1. amorphous 1:3:6 indium-gallium-zinc oxide, Zn atom (bonded to 4 O; to 5 O without the defect; 2.11 Å from the defect) at an O vacancy (charge 0; the missing O was bonded to 1 Ga and 3 Zn; nearest metals Zn at 2.1 Å, Zn at 2.1 Å, Zn at 2.5 Å, Ga at 2.6 Å and Ga at 3.1 Å): LAK on r2SCAN geometries (remark: such values missed their lab check; a learned potential made the glass) ⁶⁷Zn NMR quadrupolar coupling parameter C_Q 23.0 MHz